{"formula": "GaScY6N8", "sg": "R-3m", "case": "neutral interstitial lithium atom (Li_i), cell size N_atoms = 48", "xc": "DFT-HSE06", "calculated width of the largest electronic gap close to EF [eV]": 1.278, "calculated energy gap between occupied and unoccupied states [eV]": 0.000}
{"formula": "Ni3GeSe4(1 0 0) surface", "sg": "I-42m", "case": "8.1-Å-thick slab", "xc": "MACE-MPA-0 (machine-learned potential)", "γ_surf [J m⁻²]": 0.63}
{"formula": "Pt2CoRh", "sg": "R-3m", "xc": "DFT-PBEsol", "bulk elastic modulus [GPa]": 270}
{"formula": "RbCd4P2As", "sg": "R-3m", "case": "Se substituting for P, 12.5% Se", "xc": "DFT-HSE06", "calculated width of the largest electronic gap close to EF [eV]": 0.375, "calculated energy gap between occupied and unoccupied states [eV]": 0.000}
{"formula": "Fe3RuTi4(1 1 0) surface", "sg": "P4/mmm", "case": "4.2-Å-thick slab", "xc": "r2SCAN+rVV10", "DOS near EF (about ±0.2 eV) [states/eV per atom]": 1.141}
{"formula": "CuTi6Te2", "case": "thin (10-10)-oriented layer, approximately 12 Å thick, indexed in the ordered unit cell, with Zr on the outermost Ti sites", "xc": "PBEsol+DMFT", "largest persistent d-electron local moment in the paramagnet [μB]": 0.353, "maximum instantaneous local moment of a d shell [μB]": 1.710, "quasiparticle mass renormalisation": 1.215}
{"formula": "BiScSe", "sg": "P4/nmm", "case": "neutral interstitial hydrogen atom (H_i), cell size N_atoms = 24", "xc": "HSEsol", "DOS near EF (about ±0.4 eV) [states/eV per atom]": 0.411}
{"formula": "Mg3Sc3Pd2Au", "sg": "P-62m", "xc": "PET-OMat-S (machine-learned potential)", "remark": "without LO-TO splitting", "ω_max(Γ) [cm-1]": 294}
{"formula": "YLaSr2O8", "sg": "Cm", "xc": "DFT-r2SCAN", "atomic volume [A^3/atom]": 15.4}
{"formula": "Ti3NTe", "sg": "Cmcm", "case": "bismuth on the titanium site (Bi_Ti) (site 2 of 2), 1 out of 18", "xc": "DFT-HSE06", "substitution energy E_sub [eV]": 3.77}
{"formula": "Ag4TeO5(1 0 0) surface", "sg": "I4/m", "case": "12.4-Å-thick slab", "xc": "DFT (LDA)", "E_vac − EF [eV]": 6.66}
{"formula": "Sb2AsSe2", "sg": "C2/m", "case": "bismuth on the antimony site (Bi_Sb) (3-fold site), 1 out of 12", "xc": "r2SCAN+rVV10", "remark": "doubtful: it includes the strain energy of another functional's geometry", "substitution energy E_sub [eV]": -0.13}
{"formula": "KLiO", "sg": "Cmce", "case": "(001) surface, 9.6 Å film", "xc": "HLE16", "calculated minimum direct band gap [eV]": 3.084}
{"formula": "AuBaSbTe3", "sg": "P21/m", "xc": "DFT-HSE06", "calculated width of the largest electronic gap close to EF [eV]": 0.736, "calculated energy gap between occupied and unoccupied states [eV]": 0.736}
{"formula": "Co4Rh3(11-20) surface", "sg": "R-3m", "case": "5.2-Å-thick slab", "xc": "GAM", "E_vac − EF [eV]": 4.24}
{"formula": "Cr3Nb2Si", "sg": "R-3m", "case": "neutral chromium antisite on the niobium site (Cr_Nb), cell size N_atoms = 24", "xc": "DFT (LDA)", "DOS near EF (about ±0.4 eV) [states/eV per atom]": 0.771, "cell spin magnetic moment [μB]": 0.001, "max. atomic spin moment ms [μB]": 0.000}
{"formula": "Sn3ZnRh4Sr2", "sg": "P-4m2", "xc": "DFT-r2SCAN", "heat of formation [eV/atom]": -0.64}
{"formula": "VCoO4(1 0 0) surface", "sg": "Cmcm", "case": "8.1-Å-thick slab", "xc": "HISS", "remark": "doubtful", "net magnetization [μB per atom]": 0.22}
{"formula": "ScGeTaO6", "sg": "P42nm", "case": "(100) surface, 7.0 Å film", "xc": "GAM", "EA [eV]": 4.65}
{"formula": "NiAgCu2", "sg": "P4/mmm", "case": "neutral Cu vacancy, 32-atom cell, from the pure elements", "xc": "AM05", "remark": "doubtful: it includes the strain energy of another functional's geometry", "formation enthalpy [eV]": 1.38}
{"formula": "Mg3BN3", "sg": "P63/m", "case": "(0001) surface, 6.7 Å film", "xc": "r2SCAN+D4", "ionization energy [eV]": 5.03}
{"formula": "ZnInScSe3(0 1 0) surface", "sg": "P21/m", "case": "3.9-Å-thick slab", "xc": "TASK", "calculated minimum direct band gap [eV]": 3.151}
{"formula": "TiCoPtAl", "sg": "I-4m2", "xc": "HISS", "calculated bandgap energy [eV]": 0.00}
{"formula": "ZrMgN2(1 1 0) surface", "sg": "I41/amd", "case": "7.9-Å-thick slab", "xc": "DFT-HSE06", "calculated minimum direct band gap [eV]": 1.716}
{"formula": "RuTa11(0 0 1) surface", "sg": "Immm", "case": "20.6-Å-thick slab", "xc": "DFT-r2SCAN", "γ_surf [J m⁻²]": 2.72}
{"formula": "AcFBrI", "case": "chlorine on the fluorine site (Cl_F) in a sheet, 1 out of 9", "xc": "HISS", "calculated width of the largest electronic gap close to EF [eV]": 5.171, "calculated energy gap between occupied and unoccupied states [eV]": 5.171}
{"formula": "Pb2SnS3", "case": "(100) film, about 8 Å thick ({110} on the underlying cubic axes), with Hg for the outermost Pb", "xc": "rVV10", "⟨dNN⟩ [Å]": 2.703, "thickness excluding van der Waals radii [Å]": 7.014, "nearest-neighbour distance from a substitution site to the rest of the slab [Å]": 2.662}
{"formula": "Ga6AsP5", "sg": "R3", "xc": "DFT-r2SCAN", "heat of formation [eV/atom]": -0.50}
{"formula": "Ni2TiHf", "sg": "P21/m", "xc": "MACE-MPA-0 (machine-learned potential)", "remark": "without LO-TO splitting", "ω_max(Γ) [cm-1]": 207}
{"formula": "Co2NiCu", "sg": "R3m", "case": "(11-20) surface, 3.7 Å film", "xc": "EAM (force field)", "γ_surf [J m⁻²]": 2.11}
{"formula": "ZrHfSSe3", "sg": "Cm", "case": "nanosheet, N = 3 layers", "xc": "HSE06@PBE", "EA [eV]": 4.82}
{"formula": "Ni4Co3Fe2", "sg": "C2/m", "xc": "DFT-PBEsol", "lowest optical-branch frequency at the BZ center (negative for an imaginary mode) [cm-1]": 172.1}